DFT results

| Crystal | Functional | Remark | E<sub>m</sub>(In_Ru–V_Ru) along [1-100] [eV] | E<sub>m</sub>(In_Ru–V_Ru) along [11-2-3] [eV] |
|---|---|---|---|---|
| In diffusion along the (11-22)[1-100] symmetric tilt grain boundary in hcp Ru | RPBE | the same calculation in r2SCAN missed its lab check | 2.20 | 1.79 |